Simulation summary

NaSc6HfTa2C6F6 [C2/m] | DFT (r2SCAN) | formation energy -2.1 eV per atom
scheelite ZrGeO4 | hybrid DFT (HSE06) | calculated least direct gap 5.93 eV | calculated band gap with spin-orbit coupling 5.77 eV
Cs2Zn2ZrSe4S [C2/m] | DFT (r2SCAN) | shear modulus 17 GPa | Young's modulus 42 GPa
MgZn2Be3Te6 [I-42d] | r2SCAN+rVV10 | calculated band gap 2.4 eV
PbSe2 [I4/mcm] | r2SCAN+rVV10 | shear modulus 22 GPa | Young's modulus 59 GPa
Mg2CdAs2 [Ibca], (001) surface | DFT (r2SCAN) | surface energy 1.0 J/m²
AlGeTe [R-3m], element: Te | r2SCAN+rVV10 | energy of a vacancy of Te in a face 3.32 eV
BaNi9Al10 [P3m1] | DFT (r2SCAN) | density 5.48 g/cm³ | energy above competing phases 47 meV/atom | cohesive energy 4.58 eV/atom | states at Fermi level 0.48 per eV per atom
MgBeAlSi2P5 [P1] | hybrid DFT (HSE06) | formation energy -0.5 eV per atom
TaReIrAl [F-43m] | DFT (r2SCAN) | volume 15 Å³ per atom
Hf10Ga3Pb2C6 [P-6m2] | DFT (r2SCAN) | volume 17 Å³ per atom
Sc3Mg2Pt3 [P63/mcm] | DFT (r2SCAN) | volume 19 Å³ per atom